First-principles data

When aluminum-site hafnium in wurtzite AlN [No. 186] (net charge +1 e) is calculated with r2SCAN + T-matrix (remark: not checked against measurements; the defect's scattering is probably a little low; a charged defect's resonance can depend on the cell's size), the lowest phonon scattering resonance frequency (sharp or broad) from phase-shift analysis is 3.1 THz. When silicon-site gadolinium in 4H-SiC (4H polytype, quasicubic silicon site, -1 charge state) is calculated with r2SCAN + T-matrix (remark: not checked against measurements; the defect's scattering is probably a little low; a charged defect's resonance can depend on the cell's size), the lowest phonon scattering resonance frequency (sharp or broad) from phase-shift analysis is 3.1 THz. When magnesium-site gadolinium in periclase (MgO) (net charge +1 e) is calculated with r2SCAN + T-matrix (remark: not checked against measurements; the defect's scattering is probably a little low; a charged defect's resonance can depend on the cell's size), the lowest phonon scattering resonance frequency (sharp or broad) from phase-shift analysis is 4.0 THz.